First-principles data

* amorphous SiO₂ film with W(110) top and bottom electrodes and 1.8 × 10¹⁴ cm⁻² of extra oxygen, Si atom (bonded to 3 O at 1.65 to 1.70 Å and 2 W at 2.61 to 3.08 Å; 1.1 Å from the defect's centre; 2.4 Å into the amorphous SiO2 from the electrode's outer plane) at an O vacancy (1.7 Å into the amorphous SiO2 from the electrode's outer plane) in a stack: LAK ΔSCF on r²SCAN geometries (remark: atoms' shifts narrowly missed their lab check; one small model of the interface; the stack has a lower, rebuilt form; the shift's zero is unsure by a few tenths of an eV; the frozen core made Si's shifts 12% too large in test molecules) core-level Si 2p binding-energy shift (relative to the mean line 3 to 5.5 Å from the metal in the amorphous SiO2 without the defect) -1.55 eV
* Al₂O₃-covered Si(001), Si atom (bonded to 4 Si at 2.35 to 2.36 Å; 5.8 Å from the defect's centre; 7.2 Å into the Si from the interface) at interstitial H (charge -1; 7.4 Å into the Si from the interface) in a stack: r²SCAN ΔSCF on HSE06 geometries (remark: atoms' shifts narrowly missed their lab check; one small model of the interface; the frozen core made Si's shifts 12% too large in test molecules) core-level Si 2p binding-energy shift (relative to the mean line inside the Si without the defect) -0.26 eV
* SiO₂/Si(001) (model 3), Si atom (bonded to 4 Si at 2.31 to 2.36 Å; 2.4 Å from the defect's centre; 4.8 Å into the Si from the interface) at a Si vacancy (charge +1; spin moment 1 μB; 3.4 Å into the Si from the interface) in a stack: r²SCAN ΔSCF on HSE06 geometries (remark: atoms' shifts narrowly missed their lab check; one small model of the interface; the mean of any spin-split line; atoms move off their sites; the defect has rebonded away from its first site; the frozen core made Si's shifts 12% too large in test molecules) core-level Si 2p binding-energy shift (relative to the same atom without the defect) 0.23 eV
* ZrO₂ on Si(001) with an interfacial SiO₂ layer, Si atom (bonded to 2 O at 1.63 to 1.64 Å and 2 Si at 2.32 to 2.37 Å; 4.4 Å from the defect's centre; 0.5 Å into the Si from the Si/SiO2 interface at the channel's upper face) at interstitial H (charge +1; 1.0 Å into the amorphous SiO2 from the Si/SiO2 interface at the channel's upper face) in a stack: PBEsol ΔSCF on HSE06 geometries (remark: atoms' shifts narrowly missed their lab check; one small model of the interface; the frozen core made Si's shifts 12% too large in test molecules) core-level Si 2p binding-energy shift (relative to the same atom without the defect) 0.21 eV, initial-state part of the Si 2p shift (relative to the same atom without the defect) 0.24 eV, final-state (screening) part of the Si 2p shift (relative to the same atom without the defect) -0.03 eV